rhombohedral Ti3N2 (R-3c) | r²SCAN | formation energy: -1.62 eV per atom
MgHgS2 (P3m1) | r²SCAN | formation energy: -0.87 eV per atom
rhombohedral Li4Sc3TaS8 (R-3m) | r²SCAN | formation energy: -1.79 eV per atom
BaCu2(TeO3)2Cl2 (P21) | r²SCAN | formation energy: -1.42 eV per atom
rhombohedral K4La3InO8 (R-3m) | r²SCAN | formation energy: -2.54 eV per atom
monoclinic Tl2LaPuS4 (P2/m) | r2SCAN+rVV10 | formation energy: -1.62 eV per atom
orthorhombic FeCo6Rh (Amm2) | r²SCAN | formation energy: -0.01 eV per atom
Ac5Np2S12 (C2/m) | r2SCAN+rVV10 | formation energy: -2.21 eV per atom